Crystal & Space group & Method & Remark & Result \\
\hline
Au2 Ge1 Se2 Te2 Zn1 & #1 & GGA-PBEsol & doubtful & relative permittivity εr (electronic contribution, averaged over directions) 13.05; zero-frequency electronic refractive index (directional average) 3.613 \\
Be1 Cs2 K2 Sb2 & #166 & GGA-PBEsol & doubtful & relative permittivity εr (electronic contribution, averaged over directions) 5.102; directionally averaged lattice thermal conductivity κL at 300 K 0.477 W/(m K); κL perpendicular to c at 300 K 0.483 W/(m K); lattice thermal conductivity parallel to c (300 K) 0.464 W/(m K); mean κ_lat of the monoisotopic crystal at T = 300 K 0.477 W/(m K); zero-frequency electronic refractive index (directional average) 2.259 \\